Simulation summary

- Al<sub>3</sub>N<sub>3</sub>O<sub>4</sub>Si<sub>2</sub> [I-4m2]: MACE-MPA-0 (machine-learned potential) formation energy per atom -1.4 eV/atom
- AlCaGe<sub>2</sub>In [P3m1], on the lattice of SrInAlGe2: DFT (r2SCAN) (remark: without LO-TO splitting) ω<sub>max</sub>(Γ) 257 cm-1
- Au<sub>2</sub>Mo<sub>3</sub>V<sub>3</sub> [R32], on the lattice of V3Mo3Ni2: optB88-vdW D(E) averaged from about 0.2 eV below to about 0.2 eV above E<sub>F</sub> 1.246 states/eV per atom
- Ir<sub>2</sub>Na [Fd-3m]: r²SCAN+SOC D(E) averaged from about 0.2 eV below to about 0.2 eV above E<sub>F</sub> 1.012 states/eV per atom
- Al<sub>4</sub>Ni<sub>5</sub>Si [P4/mmm]: optB88-vdW cell volume per atom 12 A^3/atom
- NaBr3 [P-1]: MS-PBEl (remark: doubtful) hole effective mass (harmonic mean over directions) 4.088 m_0
- AsBa<sub>3</sub>Cl<sub>3</sub> [Pm-3m], on the lattice of Sr3AsCl3: hybrid DFT (HSE06) theoretical band gap E<sub>g</sub> 1.1 eV
- AlAu<sub>4</sub>ZnZr<sub>2</sub> [P-3m1]: PET-OMat-S (machine-learned potential) polycrystalline shear modulus in the Voigt-Reuss-Hill approximation 42.40 GPa, E<sub>Hill</sub> 114.6 GPa, C11 177.2 GPa, C12 109.9 GPa, C13 91.32 GPa, C33 219.2 GPa
- NiAgIn4 [P4/mmm]: PET-OMat-S (machine-learned potential) cell volume per atom 22 A^3/atom
- GeP<sub>4</sub>SiZn<sub>2</sub> [I-42m]: DFT-PBEsol formation energy per atom -0.2 eV/atom
- CsCl-type cobalt monosilicide [Pm-3m], -1.5% biaxial strain in the (001) plane: PBEsol+DMFT highest long-lived on-site d-electron moment in the paramagnetic (PM) phase 0.249 Bohr magnetons, largest unscreened (instantaneous) d-shell local moment 1.311 Bohr magnetons, quasiparticle mass enhancement factor m*/m<sub>b</sub> 1.444
- CoIrV [P6<sub>3</sub>/mmc]: MACE-MPA-0 (machine-learned potential) bulk elastic modulus 264 GPa
- CdMgPb<sub>2</sub>Sb<sub>4</sub> [I-4]: TASK theoretical band gap E<sub>g</sub> 0.0 eV
- CuInPd<sub>4</sub> [P3m1]: DFT-PBEsol C13 129.2 GPa, C33 261.0 GPa, C44 45.57 GPa, direction-averaged ω<sub>p</sub> 4.194 eV, Drude plasma frequency for light polarized in the basal plane 4.574 eV, unscreened plasma frequency along c 3.305 eV
- Fe<sub>2</sub>Mn<sub>2</sub>N [P4/mmm]: MACE-MPA-0 (machine-learned potential) frequency of the highest optical mode at Γ in the computed cell 606.7 cm-1, energy relative to the composition-weighted average of Mn<sub>4</sub>N and Fe<sub>4</sub>N in their Pm-3m forms 25.28 meV/atom
- C<sub>2</sub>Ge<sub>3</sub>Sn [Cm], at 4 GPa: DFT (LDA) cell volume per atom 15 A^3/atom
- V2Se3Te [P-6m2]: SCAN+rVV10 net spin moment 0.3 μB per atom
- AlAs<sub>4</sub>GaIn<sub>4</sub>Sb<sub>2</sub> [P1]: DFT (r2SCAN) (remark: without LO-TO splitting) ω<sub>max</sub>(Γ) 336 cm-1
- CSi<sub>2</sub>Sn [Fmm2], +3.6% biaxial strain in the (001) plane, other dimensions held: hybrid DFT (HSE06) theoretical minimum direct energy gap 0.290 eV
- rhombohedral perovskite lanthanum gallium oxide, -1% uniaxial strain along [0001]: DFT (r2SCAN) E<sub>strained</sub> − E<sub>unstrained</sub> 1.070 meV/atom, uniaxial tensile stress (negative in compression) -2.848 GPa
- AgAu<sub>2</sub>In [P4/mmm]: HSE12s theoretical band gap E<sub>g</sub> 0.0 eV
- In3GaSe3S [Cm]: PET-MAD-S 1.6+D3(BJ) (machine-learned potential) cell volume per atom 27 A^3/atom
- Al<sub>2</sub>Co<sub>3</sub>Cu [P4mm], +1.5% biaxial strain in the (001) plane: DFT-PBEsol ε<sub>⊥</sub> (normal to the (001) plane) -2.118 %
- Cd<sub>5</sub>S<sub>3</sub>Se<sub>3</sub>Zn [R3]: DFT-PBEsol lowest optical phonon frequency at Γ (imaginary shown as negative) 38.55 cm-1
- BaPdZn<sub>2</sub> [R-3m]: DFT (r2SCAN) ρλ figure of merit for basal-plane transport 12.02 10⁻¹⁶ Ω m², ρ<sub>0λ</sub> along c 35.69 10⁻¹⁶ Ω m²
- K4H2ClBr [P2/m]: DFT (LDA) cell volume per atom 26 A^3/atom
- PtTa [P4/mmm]: DFT (r2SCAN) formation energy per atom -0.7 eV/atom
- AgCuSc<sub>2</sub>Se<sub>4</sub> [Cm]: DFT (r2SCAN) cell volume per atom 22 A^3/atom
- tetragonal CsCdTlF₄ [I4mm]: DFT (r2SCAN) electron effective mass 0.59 m_0
- HgPt<sub>4</sub> [R-3m]: DFT (LDA) cell volume per atom 15 A^3/atom
- CdLuAlSe3Te [P1]: MACE-MPA-0 (machine-learned potential) polycrystalline shear modulus in the Voigt-Reuss-Hill approximation 11.47 GPa, E<sub>Hill</sub> 29.72 GPa, Hill-averaged Poisson ratio 0.296, polycrystalline longitudinal sound velocity 2.780 km/s, shear sound speed (polycrystalline) 1.497 km/s, elastic Debye temperature θ<sub>D</sub> 157.6 K
- AsGa<sub>4</sub>PSb<sub>2</sub> [I-4]: DFT (r2SCAN) theoretical minimum direct energy gap 0.913 eV